{"compound": "intermetallic Y₃ScPd₄", "space_group": "Pmmm", "method": "DFT (r2SCAN)", "real dielectric function ε1(633 nm)": -6.3, "imaginary part of the dielectric constant at a wavelength of 633 nm": 7.9}
{"compound": "intermetallic CaMgAu₆", "space_group": "P4/mmm", "method": "DFT (r2SCAN)", "real dielectric function ε1(633 nm)": -17, "imaginary part of the dielectric constant at a wavelength of 633 nm": 7.9}